* 2H-WSe2 (space group P63/mmc), Nb on W's site next to interstitial H, 2H polytype, at the measured lattice, charge 0, C2v symmetry, atom: the defect's H, with 2 W and 1 Nb as neighbours: r²SCAN Einstein frequency along the stiffest axis (all other atoms fixed) 1399 cm-1, Einstein-oscillator wavenumber ν̃_E for one atom vibrating along its second-stiffest axis in an otherwise rigid lattice 1356 cm-1, single-atom vibrational frequency in the softest direction with all other atoms frozen 800 cm-1
* 3C-silicon carbide, Vac_{C}-H_{i} pair, 3C polytype, charge 0, C2v symmetry, atom: the defect's H, with 2 Si as neighbours: r²SCAN Einstein frequency along the stiffest axis (all other atoms fixed) 1275 cm-1, Einstein-oscillator wavenumber ν̃_E for one atom vibrating along its second-stiffest axis in an otherwise rigid lattice 1024 cm-1, single-atom vibrational frequency in the softest direction with all other atoms frozen 896 cm-1
* diamond (carbon), S_{C}-S_{C} pair, charge +2, C3v symmetry, atom: the defect's S with the shorter distance to its nearest C, with 3 C and 1 S as neighbours: r²SCAN Einstein frequency along the stiffest axis (all other atoms fixed) 741 cm-1, Einstein-oscillator wavenumber ν̃_E for one atom vibrating along its second-stiffest axis in an otherwise rigid lattice 732 cm-1, single-atom vibrational frequency in the softest direction with all other atoms frozen 495 cm-1
* zircon-type hafnium silicate, Si_{Hf}-Y_{Hf} pair, charge -2, C1 symmetry, atom: the defect's Si, with 3 O as neighbours: PBEsol at r2SCAN's lattice Einstein frequency along the stiffest axis (all other atoms fixed) 434 cm-1
* germanium-I, S_{Ge}-S_{Ge} pair, at the measured lattice, charge +2, D3d symmetry, atom: one of the defect's two S, with 3 Ge as neighbours: r²SCAN Einstein frequency along the stiffest axis (all other atoms fixed) 269 cm-1, Einstein-oscillator wavenumber ν̃_E for one atom vibrating along its second-stiffest axis in an otherwise rigid lattice 269 cm-1, single-atom vibrational frequency in the softest direction with all other atoms frozen 193 cm-1
* C-type yttria, N_{O}-N_{O} pair, charge +4, C1 symmetry, atom: the other of the defect's two N, with 1 N and 4 Y as neighbours: r²SCAN Einstein frequency along the stiffest axis (all other atoms fixed) 1530 cm-1, Einstein-oscillator wavenumber ν̃_E for one atom vibrating along its second-stiffest axis in an otherwise rigid lattice 385 cm-1, single-atom vibrational frequency in the softest direction with all other atoms frozen 171 cm-1
* 2H-aluminum nitride, Sc_{Al}-N_{i} pair, charge +2, C1 but nearly Cs symmetry, atom: the defect's N, with 1 N, 1 Al and 1 Sc as neighbours: r²SCAN Einstein frequency along the stiffest axis (all other atoms fixed) 1337 cm-1, Einstein-oscillator wavenumber ν̃_E for one atom vibrating along its second-stiffest axis in an otherwise rigid lattice 391 cm-1, single-atom vibrational frequency in the softest direction with all other atoms frozen 228 cm-1
* theta-aluminum oxide, Ga_{Al}-Si_{Al} pair, charge +1, C1 symmetry, atom: the defect's Si, with 4 O as neighbours: RPBE at r2SCAN's lattice Einstein frequency along the stiffest axis (all other atoms fixed) 666 cm-1
* monoclinic ZrO2 (space group P21/c), N on O's site next to Ta on Zr's site, charge -1, at a 4-fold site of O, C1 symmetry, atom: the defect's N, with 1 Ta, 3 Zr and 1 O as neighbours: RPBE at r2SCAN's lattice Einstein frequency along the stiffest axis (all other atoms fixed) 631 cm-1
* BN (space group F-43m), C on N's site next to a vacancy of B, charge -2, C3v symmetry, atom: the defect's C, with 3 B as neighbours: RPBE at r2SCAN's lattice Einstein frequency along the stiffest axis (all other atoms fixed) 966 cm-1
* wurtzite gallium nitride (space group P6_3mc), Be_{Ga}-F_{N} pair, charge -1, C1 but nearly Cs symmetry, atom: the defect's Be, with 1 F and 3 N as neighbours: r²SCAN Einstein frequency along the stiffest axis (all other atoms fixed) 623 cm-1, Einstein-oscillator wavenumber ν̃_E for one atom vibrating along its second-stiffest axis in an otherwise rigid lattice 607 cm-1, single-atom vibrational frequency in the softest direction with all other atoms frozen 536 cm-1
* MgO (space group Fm-3m), Al on Mg's site next to B on Mg's site, charge +1, Cs symmetry, atom: the defect's B, with 3 O and 3 Mg as neighbours: r²SCAN Einstein frequency along the stiffest axis (all other atoms fixed) 686 cm-1, Einstein-oscillator wavenumber ν̃_E for one atom vibrating along its second-stiffest axis in an otherwise rigid lattice 648 cm-1, single-atom vibrational frequency in the softest direction with all other atoms frozen 643 cm-1
* HfO2 (space group Pca21), C on O's site next to Sr on Hf's site, charge +1, at a 3-fold site of O, C1 symmetry, atom: the defect's C, with 2 O, 2 Hf and 1 Sr as neighbours: r²SCAN Einstein frequency along the stiffest axis (all other atoms fixed) 900 cm-1, Einstein-oscillator wavenumber ν̃_E for one atom vibrating along its second-stiffest axis in an otherwise rigid lattice 823 cm-1, single-atom vibrational frequency in the softest direction with all other atoms frozen 463 cm-1
* zinc-blende gallium antimonide, Be_{Ga}-Vac_{Sb} pair, charge +2, C3v symmetry, atom: the defect's Be, with 3 Sb as neighbours: r²SCAN Einstein frequency along the stiffest axis (all other atoms fixed) 507 cm-1, Einstein-oscillator wavenumber ν̃_E for one atom vibrating along its second-stiffest axis in an otherwise rigid lattice 507 cm-1, single-atom vibrational frequency in the softest direction with all other atoms frozen 261 cm-1
* cubic Sc2O3 (space group Ia-3), F on O's site next to N on O's site, charge 0, C1 symmetry, atom: the defect's F, with 4 Sc as neighbours: r²SCAN Einstein frequency along the stiffest axis (all other atoms fixed) 397 cm-1, Einstein-oscillator wavenumber ν̃_E for one atom vibrating along its second-stiffest axis in an otherwise rigid lattice 287 cm-1, single-atom vibrational frequency in the softest direction with all other atoms frozen 240 cm-1
* β-Ga2O3 (space group C2/m), C on O's site next to Li on Ga's site, charge +2, at a 6-fold site of Ga, 3-fold site of O and a 4-fold site of O, C1 symmetry, atom: the defect's Li, with 4 O and 1 C as neighbours: r²SCAN (remark: the structure may be metastable in r2SCAN) Einstein frequency along the stiffest axis (all other atoms fixed) 583 cm-1, Einstein-oscillator wavenumber ν̃_E for one atom vibrating along its second-stiffest axis in an otherwise rigid lattice 549 cm-1, single-atom vibrational frequency in the softest direction with all other atoms frozen 332 cm-1